First-principles data

Q: What does DFT-PBE give for AlCuLa2O5 [P-6m2]?
A: The density is 5.23 g/cm³, the energy above competing phases is 129 meV/atom and the cohesive energy is 6.17 eV/atom.

Q: What does DFT-PBE give for Be2CaGe2 [P4/nmm]?
A: The density is 4.21 g/cm³, the energy above competing phases is 31 meV/atom, the cohesive energy is 3.63 eV/atom and the states at Fermi level is 0.15 per eV per atom.
In experiments on it, the density is 4.21 g/cm³ (Be2CaGe2 type, X-ray diffraction).